First-principles data

compound & symmetry & system & theory & remark & result \\
\hline
Sc6Cr2InS3 & C2/m & - & MACE-MPA-0 (machine-learned potential) & not the ground state & V/N 20.3 A^3/atom \\
Mg$_{4}$SSe$_{2}$Te & P$\bar{4}$m2 & uniaxial ε_[110] = +1.6%, ε$_{⊥}$ = 0 & PBEsol & - & lowest zone-center optical phonon frequency (negative if imaginary) 49.19 cm⁻¹; one-third of the trace of the high-frequency dielectric tensor 4.923; polarization-averaged long-wavelength refractive index 2.219 \\